DFT results

reaction CoCp2* → Co(Cp)* + (Cp)* on Co/Si-terminated CoSi(100) / optB88-vdW//rev-vdW-DF2 (remark: this method puts whole depositions too far uphill) / energy change of the surface reaction, each species adsorbed on its own: -1.87 eV
N2H4(ads) → NH2NH(ads) + H(ads) on Ru(0001) at an O precoverage of 5.9 nm⁻², 1.02 nm² cell / optB88-vdW//rev-vdW-DF2 (remark: not checked against measurements) / energy change of the surface reaction, each species adsorbed on its own: -0.15 eV
elementary step cyclo[C(CH2CH3)(SiI)CHCHCHCH]* → (EtCp)* + SiI* on Ni/Si-terminated (010) NiSi in the b < a < c axis convention / r2SCAN+rVV10//rev-vdW-DF2 (remark: not checked against measurements) / energy change of the surface reaction, each species adsorbed on its own: -0.44 eV
(110) MgF2, ligand transfer F* + AlCl3 → Cl* + AlFCl2, which hands Cl to a top Mg atom (originally bonded to 5 F), 1.58 nm² cell / rev-vdW-DF2//r2SCAN+rVV10 (remark: not checked against measurements; the ligand ends on another atom) / overall reaction energy, separated reactants to separated products: 0.17 eV
amorphous Si2N2O with surface concentrations [NH2] = 1.7 nm⁻², [OH] = 3.4 nm⁻² and [NH] = 3.4 nm⁻², etch step (*N)(*O)2Si(NH2) + HF(g) → (*O)2SiF(NH2) + *NH (HF breaking the Si-N back bond, with a neighbouring group of the surface as the proton's relay), at the Si that starts bonded to O at 1.63, O at 1.64, N at 1.71 and N at 1.72 Å, whose 1.72 Å bond breaks, 1.18 nm² cell / HSE06-D3(BJ)//r2SCAN+rVV10 (remark: not checked against measurements; its edge-sharing tetrahedra may be unusually reactive; one patch of a glass that a learned potential made; one site of one small amorphous model; the surface is metastable, as it has a lower form) / product energy relative to the separated reactants: -0.42 eV
Hf(NH3)F3* → Hf(NH2)(HF)F2* on Hf/N-terminated HfN(100) / RPBE//rev-vdW-DF2 (remark: this method puts whole depositions too far uphill) / energy change of the surface reaction, each species adsorbed on its own: 1.62 eV
the reaction cyclo[CCH(O)CH2CH2CCHCH2CH2]* + O* → cyclo[CCCH2CH2CCH(O)CH2CH2]* + OH* on Ir(100) / RPBE//rev-vdW-DF2 (remark: not checked against measurements) / energy change of the surface reaction, each species adsorbed on its own: -0.53 eV
(110) ZnF2, ligand transfer F* + BBr3 → Br* + BFBr2, which hands Br to a top Zn atom (originally bonded to 5 F), 1.65 nm² cell / ωB97M-V//r2SCAN+rVV10 (remark: not checked against measurements; the product has a lower form) / E(separated products) − E(most strongly bound state found): 1.45 eV
reaction H2* → 2 H* on Al/Rh-terminated RhAl(110) precovered with 13.8 H per nm², 1.01 nm² cell / RPBE//rev-vdW-DF2 (remark: not checked against measurements) / energy change of the surface reaction, each species adsorbed on its own: 0.13 eV
reaction N2* → 2 N* on Al(CH3)-precovered (5.5 nm⁻²), Al/Co-terminated CoAl(110), 0.91 nm² cell / RPBE//rev-vdW-DF2 (remark: not checked against measurements) / energy change of the surface reaction, each species adsorbed on its own: 0.64 eV
cyclo[CH(SiCl)CHCHCHCH]* + * → cyclo[CH(Si)CHCHCHCH]* + Cl* on Ti5Si3(0001) (Si/Ti-terminated) / r2SCAN+rVV10//rev-vdW-DF2 (remark: not checked against measurements; run without spin, with rev-vdW-DF2's change with spin added; the program warned about an electronic state) / energy change of the surface reaction, each species adsorbed on its own: -1.30 eV
Al(N(CH3)2)3* + ZrCl4* → Al(N(CH3)2)3Cl* + ZrCl3* at the Al-terminated D0_23-type ZrAl3(110) surface / r2SCAN+rVV10//rev-vdW-DF2 (remark: this method puts whole depositions too far uphill) / energy change of the surface reaction, each species adsorbed on its own: 0.94 eV
amorphous AlF3, ligand transfer F* + Hacac → acac* + HF, which hands acac to a top Al atom (originally bonded to 5 F), 1.39 nm² cell / HSE06-D3(BJ)//r2SCAN+rVV10 (remark: not checked against measurements; one site of one small amorphous model; the product has a lower form) / overall reaction energy, separated reactants to separated products: 0.54 eV / product desorption energy: 1.64 eV
(111) surface of palladium carrying 3.8 F per nm² on the terrace, etch step *PdF + *F → PdF2(g) (the Pd is an adatom, and takes F from the terrace), 1.05 nm² cell / rev-vdW-DF2//r2SCAN+rVV10 (remark: not checked against measurements; its electronic state is in doubt) / E_rxn to the adsorbed product state: -0.86 eV / reaction energy to the most stable adsorbed product state found: -0.90 eV
reaction SiH3OCH3* → SiH2OCH3* + H* on Si-terminated ZrSi2(021) (axes c < a < b) / rev-vdW-DF2 (remark: not checked against measurements) / energy change of the surface reaction, each species adsorbed on its own: -1.06 eV
a-LaAlO3, reaction Al-O + CH3OH → Al-OCH3 + H-O of one molecule with one Al-O bond, lowest found in a search over such bonds / rev-vdW-DF2 on r2SCAN+rVV10 geometries (remark: the same calculation in r2SCAN+rVV10 missed its lab check on reaction energies; a learned potential made the glass; the search is unsure in glasses with a metal; the attacked bond doesn't fully break) / ΔrE relative to the infinitely separated molecule and glass, negative if exoergic: -0.32 eV